Within r2SCAN+rVV10//rev-vdW-DF2, the reaction RhF6(g) + 7 AlI3(g) → RhAl(s) + 6 AlFI2(g) + 9/2 I2(g) (remark: this method missed its lab check, putting depositions too far uphill) is found to have an electronic reaction energy of -8.21 eV, a reaction free energy with each gas at 1 bar (200 °C) of -10.01 eV, a reaction free energy with each gas at 1 bar (300 °C) of -10.37 eV and a reaction free energy with each gas at 1 bar (400 °C) of -10.73 eV.